{"compound": "NaInTe2", "space_group": "P-4m2", "method": "PET-MAD-S 1.6 (machine-learned potential)", "elastic modulus C44 [GPa]": 4.08, "Poisson's ratio (Voigt–Reuss–Hill average)": 0.389}
{"compound": "fluorite-type NiSi2", "method": "vdW-DF3-opt2", "lowest q = 0 optical phonon frequency ν_opt (minus sign if imaginary) [cm-1]": 299.0}
{"compound": "Au2Cs4SbP", "space_group": "#38", "method": "PBEsol", "volume per atom [Å³/atom]": 37.0}
{"compound": "Ti3TeO5", "space_group": "P31m", "method": "GFN1-xTB (tight binding)", "remark": "doubtful: it relaxed to a cell whose proportions differ from the given one's by over 8%; without LO-TO splitting", "ω_max(Γ) [cm-1]": 532}
{"compound": "Al2Ag2Mg", "space_group": "#12", "system": "+1.2% biaxial strain in the (001) plane", "method": "HSE06", "remark": "doubtful", "elastic strain energy [meV per atom]": 2.070}
{"compound": "PbMg2ZnSeTe3", "space_group": "Amm2", "method": "HSE06", "CBM effective mass [m_0]": 0.23}
{"compound": "Pt5Cr", "space_group": "#123", "method": "MS-B86bl", "remark": "doubtful: it includes the strain energy of another functional's geometry", "formation energy [eV atom⁻¹]": -0.12}
{"compound": "Mo3Nb2Ta", "space_group": "#65", "method": "PET-OMat-S (machine-learned potential)", "modulus of rigidity (Hill average) [GPa]": 57.82, "aggregate Young's modulus Y (VRH) [GPa]": 159.1, "Poisson's ratio (Voigt–Reuss–Hill average)": 0.376, "isotropic aggregate VP [km s⁻¹]": 5.213, "polycrystalline shear wave velocity [km s⁻¹]": 2.324, "θD from elastic constants [K]": 304.1}
{"compound": "CoB", "space_group": "#62", "system": "+3% shear strain between [001] and [010]", "method": "r2SCAN", "calculated Eg [eV]": 0.00, "measured": "unstrained CoB (Pnma): band gap = 0 eV (a metal, no gap)"}
{"compound": "AlGaMgSe3Te", "space_group": "#1", "method": "PET-OMAD-S+D3(BJ) (machine-learned potential)", "modulus of rigidity (Hill average) [GPa]": 19.56, "aggregate Young's modulus Y (VRH) [GPa]": 50.10, "Poisson's ratio (Voigt–Reuss–Hill average)": 0.281, "isotropic aggregate VP [km s⁻¹]": 3.751, "polycrystalline shear wave velocity [km s⁻¹]": 2.071, "θD from elastic constants [K]": 234.2}
{"compound": "AlNi5", "space_group": "#65", "system": "-4.5% uniaxial strain along [001]", "method": "MS-B86bl", "mean density of states in a window of roughly ±0.2 eV centred on EF [states/eV per atom]": 0.737, "spin polarization around the Fermi energy [%]": -45.21, "maximum spin magnetic moment on a single atom [μ_B]": 0.465}
{"compound": "VTiB4", "space_group": "#191", "system": "2 + 2 superlattice", "method": "OFR2", "mean density of states in a window of roughly ±0.4 eV centred on EF [states/eV per atom]": 0.285}
{"compound": "TiAgZnAl", "space_group": "Pmmm", "method": "HSE06", "remark": "doubtful: it relaxed to a cell whose proportions differ from the given one's by over 8%", "volume per atom [Å³/atom]": 16.0}
{"compound": "AlZnFe", "space_group": "#42", "method": "PBEsol", "magnetic moment [μ_B/atom]": 0.16}
{"compound": "HfSeH2", "space_group": "#160", "system": "on the lattice of HfSH2", "method": "HSE06", "calculated Eg [eV]": 1.03}
{"compound": "YFBr2", "space_group": "#194", "method": "LDA", "calculated Eg [eV]": 3.48}